Calculated properties

r2SCAN+rVV10 predicts that ClSbSe (space group Pnma, no. 62) has an electron mass (along b) of 0.27 m_e, an electron mass (along a) of 0.70 m_e and an electron mass (along c) of 1.2 m_e.
r²SCAN predicts that BaMoN3Na (space group C2/c, no. 15) has an electron mass (at 20° from a) of 0.96 m_e, an electron mass (at 20° from the normal to the ab plane) of 2.1 m_e and an electron mass (along b) of 16 m_e.